non-crystalline In–Ga–Zn oxide with [In]:[Ga]:[Zn] = 3:1:1, Ga atom (bonded to 4 O; 3.23 Å from the defect) at interstitial H (charge -1; as H on metal; nearest metals In at 1.9 Å, In at 1.9 Å, Ga at 2.7 Å, Zn at 3.0 Å and Zn at 3.0 Å); LAK on r2SCAN geometries (remark: such values missed their lab check; a learned potential made the glass; usually not the lowest form at this charge; includes a lasting rearrangement of the glass); quadrupole coupling C_Q of ⁷¹Ga: -19.6 MHz
zinc-blende gallium phosphide (F-43m), Si(Ga) defect, q = +1, defect density 1×10²⁰ cm⁻³, without phonon-carrier scattering; HSE06 (partly with r2SCAN force constants) + T-matrix and Boltzmann transport (remark: the same calculation in r2SCAN missed its lab check on dopants that give free carriers); lattice thermal conductivity at 300 K (with only the defect's mass change): 84.8 W/(m K)
6.25 cat.% Al-doped monoclinic (P21/c) HfO2 with charge-compensating vacancies on 1.56% of the oxygen sites and the dopants filling consecutive cation planes perpendicular to the c axis of the polar phase, no external stress, supercell composition Hf30Al2O63; PBEsol (remark: not checked against measurements); mean optical permittivity: 4.84
Ti(CH3CH(CH3)O)(CH3C(CH3)O) adsorbed on Si-terminated C49-TiSi2(021) (axes a < c < b); optB88-vdW//rev-vdW-DF2 (remark: the same calculation in rev-vdW-DF2 missed its lab check; the surface itself rearranges); formation energy (against Ti(s), CH4(g), H2O(g) and H2(g)): 0.07 eV
the reaction CH3C(O)CHC(CH2)O* → CH2C(O)CHC(CH2)O* + H* on Mo(321); RPBE//rev-vdW-DF2 (remark: not checked against measurements); reaction energy (each species adsorbed separately): -0.20 eV
α-quartz silica (P3_221), Zr(Si)-V(Si) associate, charge -1, spin 1/2, about C1 symmetry, nucleus: O with 1 Si at 1.59 Å and 1 Zr at 2.10 Å, part of the defect, 2.66 Å from the atom with the most spin; r2SCAN on HSE06 geometries; quadrupole coupling eQVzz/h of ¹⁷O: -3.33 MHz; net spin on the atom (in its Voronoi cell): 0.037 electrons
zinc-blende gallium arsenide, Cu(Ga) defect, energetically preferred configuration in each charge state; DD-r2SCAN; relaxation volume (charge -1, Fermi level at the valence band top): -4.9 Å³; relaxation volume (charge -1, Fermi level at the conduction band bottom): -23.2 Å³; slope of the formation energy with tensile biaxial strain in the (001) plane (charge -1, Fermi level at the valence band top, minimum over orientations): -32 meV/%; slope of the formation energy with tensile biaxial strain in the (001) plane (charge -1, Fermi level at the valence band top, maximum over orientations): 56 meV/%; slope of the formation energy with tensile strain under uniaxial stress along [110] (charge -1, Fermi level at the valence band top, minimum over orientations): -16 meV/%; slope of the formation energy with tensile strain under uniaxial stress along [110] (charge -1, Fermi level at the valence band top, maximum over orientations): 27 meV/%
clean (100)-oriented TiN surface, reaction [CH3O]* + Ru(EtCp)2 → EtCp* + [CH3O]Ru(EtCp)* (Ru(EtCp)2 = bis(ethylcyclopentadienyl)ruthenium) at a full inhibitor layer of trimethoxy(phenyl)silane (bound by SiPh(OMe)3 → SiC8H11O2* + CH3O*; 1.1 per nm²), less one molecule per cell,, surface cell area 1.78 nm², p = 10 Pa; transition-state theory on optB88-vdW//r2SCAN+rVV10 (remark: not checked against measurements; an unconfirmed saddle; its electronic state is in doubt; the product can fall back, so it assumes a further step that takes 1 s; the separated products may be too high; with estimated vibrations); log10 of the net rate per site in s⁻¹, ignoring competing reactions (150 °C): -18.0; log10 of the net rate per site in s⁻¹, ignoring competing reactions (250 °C): -16.4; log10 of the net rate per site in s⁻¹, ignoring competing reactions (350 °C): -16.0
single Cu adatom at an Co-substituted B-type step of Cu(111), with every second edge atom replaced by Co; r2SCAN+rVV10 (remark: this method missed its lab check on barriers; the added element's arrangement is assumed); hopping barrier on the upper terrace: 0.067 eV; hopping barrier along the step's foot: 0.405 eV; barrier for descending the step by a hop, from its upper edge: 0.474 eV; Ehrlich-Schwoebel barrier by a hop (descent saddle less terrace saddle): 0.360 eV; barrier for descending the step by exchange, from its upper edge: 0.080 eV; Ehrlich-Schwoebel barrier by exchange (descent saddle less terrace saddle): -0.034 eV
the gas-phase ion-pair formation e⁻ + WF(OH) → WF⁺ + OH⁻ + e⁻; ωB97M-V//ωB97X-D3(BJ) (remark: not checked against measurements; a ground state's spin is unsure); thermochemical threshold energy at 0 K: 11.86 eV
cleavage of fluorine from surface-bound Al(C2H5)F, with Al(C2H5) and F both staying adsorbed, on Al3Ta(110) terminated by aluminum; harmonic transition-state theory on optB88-vdW//rev-vdW-DF2 (remark: the same calculation in rev-vdW-DF2 missed its lab check on barriers); log10 of the forward rate constant in s⁻¹ (200 °C): 6.4; log10 of the forward rate constant in s⁻¹ (300 °C): 7.7; log10 of the forward rate constant in s⁻¹ (400 °C): 8.7
4H-silicon carbide (P6_3mc), Mg(i) defect, polytype 4H, total charge Q = +2; r²SCAN; on-site force constant of Mg (softest direction): 17.6 eV/Å²; on-site force constant of Mg (intermediate direction): 25.8 eV/Å²; on-site force constant of Mg (stiffest direction): 25.8 eV/Å²
O vacancy with 2 added H atoms near the amorphous SiO2/amorphous InGaZnO4 interface, 3.3 Å from interface 1 on the amorphous InGaZnO4 side; HISS (remark: one site in one model; includes a wider rearrangement of the stack; a lower structure may be missing; the passivant doesn't stay bonded at the defect; an unsure charge correction; not checked against measurements); binding energy (positive if bound) relative to 2 free H atoms (Fermi level at the VBM of amorphous InGaZnO4): 11.56 eV; binding energy (positive if bound) relative to 2 free H atoms (Fermi level at mid-gap of amorphous InGaZnO4): 8.01 eV
TiO2 in the rutile structure with Si occupying 1 of the Ti sites in 8 formula units, film with +2% biaxial strain in the (001) plane, C2 symmetry, ideal rutile frame with a ≤ b; PBEsol on r2SCAN+rVV10 geometries (remark: not checked against measurements); mean Born effective charge of Ti along a: 5.53 e; mean Born effective charge of Ti along b: 5.53 e; mean Born effective charge of Ti along c: 7.20 e; mean Born effective charge of Si along a: 4.51 e; mean Born effective charge of Si along b: 4.51 e; mean Born effective charge of Si along c: 5.42 e
isolated Ti⁰–Ta⁰ atom pair, minimum-energy electronic state among those found; scalar-relativistic r2SCAN; energy of the next electron configuration found above the lowest (1.8 Å apart): 0.39 eV; energy of the next electron configuration found above the lowest (2 Å apart): 0.07 eV
cleavage of hydrogen from surface-bound Si3H8, with SiH3SiHSiH3 and H both staying adsorbed, on NiSi2(111) terminated by silicon; rev-vdW-DF2; Si-H distance in the transition state (breaking bond): 1.73 Å; magnitude of the transition state's imaginary frequency (rigid slab): 497 cm-1; net Bader charge on the adsorbate in the transition state: -0.26 e; zero-point correction to the forward barrier: -0.10 eV